According to HSE06@PBE, a neutral Cd-on-Mg antisite (site 1 of 2) in Mg2CdZn3O6 (space group Cm) (24-atom cell) has a calculated widest DOS gap near the Fermi level EF of 2.203 eV and a calculated HOMO-LUMO gap of 2.203 eV.